[r2SCAN+rVV10//rev-vdW-DF2] *H2O → *OH + *H on Mo(321) predosed with chlorine to 7.2 atoms nm⁻², slab area 1.11 × 10⁻¹⁴ cm² per cell (remark: not checked against measurements): ΔE_rxn (species adsorbed separately) = -1.43 eV
[r2SCAN+rVV10//rev-vdW-DF2] conversion of one adsorbed N2H4 to 2 adsorbed NH2 species on the ruthenium (0001) surface precovered by CH2CHCH2 at an areal density of 2.9 per nm², slab area 1.02 × 10⁻¹⁴ cm² per cell (remark: not checked against measurements): ΔE_rxn (species adsorbed separately) = -2.15 eV
[RPBE//rev-vdW-DF2] CH2CC(O)O(a) → CHCC(O)O(a) + H(a) on the Ir(100) facet (remark: not checked against measurements): ΔE_rxn (species adsorbed separately) = -0.15 eV
[rev-vdW-DF2] CHCHC* → C2H2* + C* on Al-terminated NiAl(100) (remark: not checked against measurements): ΔE_rxn (species adsorbed separately) = -0.84 eV